- orthorhombic W2RuNi (Pmm2), [001] axis strained by +2%, remaining dimensions unchanged: DFT (PBEsol) (remark: doubtful: the average over energy may be far from the value at the Fermi level itself, and can even change the other way) average DOS within approximately ±0.2 eV of the Fermi level 0.938 states/eV per atom
- tetragonal TiSi4C5 (I-4m2): hybrid DFT (HSE06) (remark: doubtful: it includes the strain energy of another functional's geometry) E_form -0.23 eV atom⁻¹
- cubic NiCuTe (F-43m), at a pressure of 10 GPa: DFT (PBEsol) min. optical phonon freq. at Γ (imag. as negative) 153.3 cm⁻¹
- cubic Ga5AgS8 (F-43m), in the Sc5AgS8 lattice: DFT-LDA average DOS within approximately ±0.4 eV of the Fermi level 0.263 states/eV per atom
- tetragonal W2B (I4/mcm), biaxial ε_∥ = +1.5%, (110) plane: hybrid DFT (HSE06) theoretical E_gap 0.00 eV [experiment: unstrained W2B (I4/mcm): band gap = 0 eV (a metal, no gap)]
- rhombohedral La2NCl (R-3m): DFT (r2SCAN) V/N 22.0 A^3/atom
- trigonal BaMg2PAs (P3m1): DFT (PBEsol) V/N 25.4 A^3/atom
- MgLu2Zn (P4/mmm): DFT (PBEsol) electrical resistivity at 300 K 46.2 μΩ·cm
- tetragonal LiSr2CuO4 (P4/mmm): hybrid DFT (HSE06) elastic Debye temperature θ_D 465.4 K
- tetragonal MgB2GeN4 (I-42m), -1.2% uniaxial strain parallel to [100]: MACE-MPA-0 (machine-learned potential) V/N 8.6 A^3/atom
- monoclinic RbNaMgO2 (C2/c), biaxial ε_∥ = +1.5%, (001) plane: DFT (r2SCAN) E_strain 2.210 meV/atom, ⟨σ_∥⟩ (tension positive) 1.463 GPa
- ScPt6Cu (P4/mmm): DFT (PBEsol) bulk modulus K 241 GPa
- orthorhombic La2PtAu (Amm2): vdW-DF-C09 theoretical E_gap 0.00 eV
- tetragonal TaNbCo4Al6 (I4/mmm), biaxial ε_∥ = -1%, (100) plane: hybrid DFT (HSE06) theoretical E_gap 0.00 eV
- tetragonal LiBa2NTe (P4/mmm): optB86b-vdW average DOS within approximately ±0.2 eV of the Fermi level 0.219 states/eV per atom
- BaAuSeF (P4/nmm): DFT (r2SCAN) harmonic average of the effective mass of holes over crystal directions 0.613 m_e
- SrAl2S4 (I422): DFT (PBEsol) min. optical phonon freq. at Γ (imag. as negative) 61.65 cm⁻¹, mean clamped-ion dielectric constant 4.856, zero-frequency electronic refractive index (directional average) 2.204, linear birefringence (e-ray index minus o-ray index) 0.123
- CrB-type YSi: hybrid DFT (HSE06) (remark: without LO-TO splitting) highest Γ-point phonon frequency 349 cm⁻¹
- monoclinic Ba4PtP (P2/m), biaxial ε_∥ = -1%, (010) plane: DFT (r2SCAN) V/N 48.1 A^3/atom
- B27 TiSi: r2SCAN+D3(BJ) average DOS within approximately ±0.2 eV of the Fermi level 0.267 states/eV per atom
- orthorhombic IrB2 (Pmmn): AM05 E_form -0.13 eV atom⁻¹
- In3Li (Pm-3m), on the lattice of In3Ga: HISS+SOC theoretical E_gap 0.00 eV
- orthorhombic GaAl4As4Sb (Imm2): PET-MAD-S 1.6+D3(BJ) (machine-learned potential) elastic Debye temperature θ_D 342.4 K
- CdHg4Te5 (Imm2): Stillinger-Weber (force field) VRH shear modulus G 15.43 GPa, modulus of elasticity (Hill average) 41.28 GPa, Voigt-Reuss-Hill Poisson ratio ν_VRH 0.338, longitudinal acoustic velocity (polycrystalline average) 2.870 km/s, transverse wave speed c_T in a polycrystalline solid 1.421 km/s, elastic Debye temperature θ_D 147.0 K [experiment: Hg0.8Cd0.2Te (alloy, F-43m): Young's modulus = 48.1 GPa (single crystal, (111) face, Bridgman-grown)]